Simulation summary

Cu3Pt (space group Pm-3m) was studied in RPBE, where its density of states within about 0.2 eV of the Fermi level equals 0.433 states/eV per atom.

orthorhombic NiRhCuAl (space group Pmm2) was studied in PBE, where its density of states within about 0.2 eV of the Fermi level equals 0.848 states/eV per atom and its mean Fermi velocity equals 2.751 10⁵ m/s.

Co5Ge2Si3 (space group P4/mmm) was studied in PBEsol, where its density of states within about 0.2 eV of the Fermi level equals 0.626 states/eV per atom, its spin polarisation near the Fermi level equals -25.58 % and its largest spin moment on one atom equals 0.560 μB.

Within PBEsol, the (010) orthorhombic HfTiN surface (space group Cmmm) (15.0 Å film) is found to have a density of states within about 0.2 eV of the Fermi level of 0.744 states/eV per atom.

monoclinic Li<sub>4</sub>Mg (space group C2/m) was studied in PBE, where its density of states within about 0.2 eV of the Fermi level equals 0.502 states/eV per atom.

Within LDA, the (001) monoclinic ordered NiGe<sub>0.5</sub>Si<sub>0.5</sub> surface (space group P2<sub>1</sub>) (4.6 Å film) is found to have a density of states within about 0.2 eV of the Fermi level of 0.419 states/eV per atom.

the (11-20) trigonal TiW<sub>2</sub> surface (space group P-3m1) (11.1 Å film) was studied in PW91, where its density of states within about 0.2 eV of the Fermi level equals 1.052 states/eV per atom.

Within LDA, the (010) orthorhombic ordered Hf<sub>0.5</sub>Ti<sub>0.5</sub>Si surface (space group Pmc2<sub>1</sub>) (5.1 Å film) is found to have a density of states within about 0.2 eV of the Fermi level of 1.127 states/eV per atom.

Within rev-vdW-DF2, a free-standing 2D crystal of monoclinic ZrSnS<sub>2</sub>Se<sub>2</sub> (space group P2/m) (1 layer) is found to have a density of states within about 0.2 eV of the Fermi level of 0.177 states/eV per atom.

Within PBE, the (010) orthorhombic nickel monosilicide surface (space group Pmmn) (6.5 Å film) is found to have a density of states within about 0.2 eV of the Fermi level of 0.344 states/eV per atom.

A (0001)-oriented film of cobalt metal (about 14 Å thick, with Rh for the outermost Co) was studied in PBE, where its density of states within about 0.2 eV of the Fermi level equals 1.080 states/eV per atom, its spin polarisation near the Fermi level equals -36.92 % and its largest spin moment on one atom equals 1.832 μB.

Within PBEsol, the (100) β-tin-type indium monoantimonide surface (space group I-4m2) (14.5 Å film) is found to have a density of states within about 0.2 eV of the Fermi level of 0.457 states/eV per atom.

the (110) tetragonal ordered Hf<sub>0.5</sub>Ti<sub>0.5</sub>N surface (space group P4/mmm) (8.7 Å film) was studied in PBEsol, where its density of states within about 0.2 eV of the Fermi level equals 0.426 states/eV per atom.

Within PBEsol, the (110) tetragonal TiNbCN surface (space group P4/mmm) (6.5 Å film) is found to have a density of states within about 0.2 eV of the Fermi level of 0.398 states/eV per atom.

The (11-20) surface of AgAl6 (space group R-3) (11.3 Å film) was studied in LDA, where its density of states within about 0.2 eV of the Fermi level equals 0.409 states/eV per atom.

trigonal HfSeTe (space group P3m1) was studied in PBE+D3(BJ), where its density of states within about 0.2 eV of the Fermi level equals 0.220 states/eV per atom and its mean Fermi velocity equals 4.163 10⁵ m/s.